- Au2InAl2Sn [P4/nmm]: r²SCAN net magnetization 0.00 μB/atom
- ordered HfGe$_{0.5}$Si$_{0.5}$O$_{4}$ [#12]: r²SCAN shear modulus μ 104 GPa, Young's modulus E 271 GPa
- RbNbSe$_{2}$(0001) [#194]: r2SCAN+rVV10 (remark: may be polar) surface energy 1.11 J m⁻²
- Ca$_{2}$Ir$_{5}$Ga$_{2}$(10-14) [#166]: r²SCAN surface energy 1.70 J m⁻²
- ordered Cd$_{0.5}$Zn$_{0.5}$Se$_{0.5}$S$_{0.5}$ [#29]: r²SCAN ΔH$_{f}$ -0.84 eV atom⁻¹
- Ag$_{2}$Hg$_{2}$SiS$_{5}$ [#81]: r²SCAN D$_{calc}$ 5.78 g/cm3, ΔE vs. competing phases 33 meV atom⁻¹, cohesive energy per atom 2.95 eV atom⁻¹
- GdCuAuGe$_{24}$Si$_{32}$P$_{5}$ [#1]: HSE calculated VBM–CBM gap 0.48 eV
- CaAg$_{2}$O$_{4}$ [#88]: HSE calculated VBM–CBM gap 2.48 eV
- Hf6TaIn3C6Bi2 [P-3m1], face: (0 1 7): r2SCAN+rVV10 area fraction of {017} facets in the Wulff shape 28 %
- Y$_{4}$RhSn$_{4}$(20-1) [#12]: r²SCAN E$_{vac}$ − E$_{F}$ 3.03 eV
- NaSn$_{2}$I$_{5}$ [#63]: r²SCAN shear modulus μ 5 GPa, Young's modulus E 13 GPa
- Hf$_{2}$Rh$_{5}$Ga [#55]: r²SCAN net magnetization 0.00 μB/atom
- zinc-blende AlSb: r2SCANh ΔH$_{f}$ -0.31 eV atom⁻¹; vs experiment: formation enthalpy = -50.2 kJ/mol
- protoenstatite (MgSiO$_{3}$): r²SCAN net magnetization 0.00 μB/atom
- CaMgSbBr [#186]: r2SCAN+rVV10 net magnetization 0.00 μB/atom
- V3Ni9Cu2 [Cmmm]: r²SCAN ΔH$_{f}$ -0.15 eV atom⁻¹
- Mg3CdS4 [Cmmm]: r2SCAN+rVV10 shear modulus μ 52 GPa, Young's modulus E 129 GPa
- ordered WTe$_{0.5}$Se$_{1.5}$ [#156]: r2SCAN+rVV10 calculated VBM–CBM gap 0.96 eV
- Si$_{5}$As$_{6}$O$_{25}$ [#2]: r²SCAN r2SCAN-calculated ε$_{inf}$ 2.75
- Mg$_{2}$ZnO$_{3}$ [#164]: r²SCAN V/N 9.4 A^3/atom
- B$_{2}$O$_{3}$ [#174], without spin polarization: r²SCAN calculated E$_{g}$^dir 6.67 eV
- Mg2Zr3N5 [Cmmm], (100) surface: r²SCAN surface energy 1.36 J m⁻²
- Co$_{3}$Ir$_{2}$Ga$_{4}$Al$_{2}$ [#164]: GGA-PBEsol D$_{calc}$ 10.12 g/cm3, ΔE vs. competing phases 84 meV atom⁻¹, density of states at the Fermi level 0.32 per eV per atom
- Ac2MgZrTe6 [P21/c]: r2SCAN+rVV10 ΔH$_{f}$ -1.47 eV atom⁻¹
- MoIr$_{5}$Pt$_{3}$ [#166]: GGA-PBEsol ΔH$_{f}$ -0.14 eV atom⁻¹
- Zn$_{2}$(NH$_{2}$)F$_{3}$ [#4]: derived from HSE06, and from the study of self-trapping (r2SCAN, with the carrier's self-interaction removed), with any spin-orbit correction calculated separation of the self-trapped hole level from the CBM (any SOC correction included in the gap) 2.98 eV
- Mg$_{5}$ZnO$_{6}$(131) [#12]: r²SCAN surface energy 1.05 J m⁻²
- Hf$_{3}$AlBiN$_{2}$ [#51]: r²SCAN ΔH$_{f}$ -1.04 eV atom⁻¹
- CuMgBeAlS4 [Pc]: r²SCAN conduction-band density of states effective mass 0.40 m₀, DOS effective mass m$_{d}$* for holes 3.86 m₀, minimum energy separation to the next conduction band for states near the CBM 0.24 eV, minimum directional electron effective mass 0.32 m₀, maximum directional electron effective mass 0.47 m₀, abs(E$_{c}$↑ − E$_{c}$↓) 0.00 eV
- Ac$_{2}$SiSe [#141]: HSE calculated VBM–CBM gap 0.00 eV
- SnO$_{2}$ [#61]: r²SCAN net magnetization 0.00 μB/atom
- SmTcGe [#129]: r²SCAN V/N 20.4 A^3/atom